a free-standing (101) film of 8 cation layers cut from polar orthorhombic (Pca21) ZrO2, polar axis c, with 3 HCl taken up on each face per 37 Å² cell; r2SCAN+rVV10 (remark: not checked against measurements; it may have no barrier to the lower form; only metastable); mean bond length in cation layer 7 (counted from the polarization's positive face): 2.146 Å; mean bond length in cation layer 8 (counted from the polarization's positive face): 2.236 Å